DFT results

With PW91, we obtain for AuAg3Sn4 (space group P2/m) a theoretical energy gap of 0.00 eV. Calculations on tetragonal Ru2TaTi (space group P4/mmm, no. 123) (biaxially strained by -1.5% in the (100) plane) with PBEsol yield a cell parameter along the c axis of 6.160 angstrom, a ρ of 12.24 g/cm³, a mean NN distance of 2.653 angstrom, a shortest Ti–X distance (X in the first shell) of 2.639 angstrom, a largest Ti–ligand distance in the first coordination shell of 2.639 angstrom and an ε_zz (z normal to the (100) plane) of 1.997 %.